* Y₃Mg₃PtCuAu (P6̄, No. 174): r²SCAN field gradient Vzz (Au) 19.4 ×10²¹ V/m², field gradient's asymmetry (Au) 0.00, quadrupole coupling size (Au) 257 MHz, highest NQR line (Au) 128 MHz
* Pd₇AuSb₂ (I4/mmm, No. 139), 197Au Mössbauer parameters: r²SCAN quadrupole splitting (Au) 0.16 mm/s, field gradient Vzz (Au) 1.50 ×10²¹ V/m², field gradient's asymmetry (Au) 0.00